First-principles data

We ran HSE06 on O on C's site with added H near the interface of nitrided SiO2 on the polar faces of 4H-SiC (6.8 Å into 4H-SiC from interface 1, Si face (0001) of 4H-SiC against nitrided SiO2) (remark: one site in one model; one charge is only metastable; the passivant doesn't stay bonded at the defect; this method missed its lab check) and found that its ε(+2/+1) − E_VBM, 4H-SiC is -0.89 eV.